Sc3Zn2Ga [P-3m1] by DFT (r2SCAN) (remark: metallic, and in good metals electrons carry most of the heat) → electronic part of the thermal conductivity at 300 K derived from the electrical resistivity via the W–F law 27 W m-1 K-1, B/G ratio 1.67, longitudinal wave speed cL 5.48 km s⁻¹, shear sound velocity 3.16 km s⁻¹, mean sound velocity vm 3.51 km s⁻¹, Debye temperature TD 395 K, amorphous limit of the lattice thermal conductivity 0.94 W m-1 K-1